the In2Sn (001) surface (C2/m) (13.0 Å thick layer) was studied in BEEF-vdW, where its work function equals 4.21 eV.